Computed values

We ran r²SCAN+rVV10 with HSE06 band edges on a hafnium oxide (110) (Fm-3m)/zinc telluride (110) (F-43m) junction and found that its valence offset (film less substrate) is -2.59 eV and its conduction offset (film less substrate) is 0.808 eV.

We ran r²SCAN+rVV10 on germanium selenide (100) (Pnma) covered by barium hexafluoronickelate(IV) (11-20) (R-3m) and found that its work of separation is 0.739 J/m², its shortest distance across is 1.76 Å and its interface dipole is 2.23 eV.